formula  system  theory  remark  result
Si  B–S defect pair (B_Si–S_Si), charge +1, C3v symmetry, local vibrational mode: the only one, 2-fold degenerate  r2SCAN meta-GGA  -  vibrational frequency in the harmonic approximation 690 1/cm; harmonic vibrational frequency (64-site supercell, single k-point) 693 1/cm; harmonic LVM frequency for ¹⁰B instead of ¹¹B at the defect B site 717 1/cm
α-cristobalite SiO2(101) with 4.9 NH2 per nm²  band of the N-C stretch of CH3 bonded to N (mixed with the N-C stretch of CH2 bonded to C and N; skeletal bend at Hf bonded to five N; the higher in wavenumber of 2 such; one mode per cell) at the reacting site after the step N-H* + Hf(NEtMe)4 → N-Hf(NEtMe)3* + HNEtMe, 1.6 nm² cell  r2SCAN+rVV10  such values missed their lab check in r2SCAN+rVV10; one of several forms of this termination; the product may have lower forms  vibrational frequency in the harmonic approximation 1130 1/cm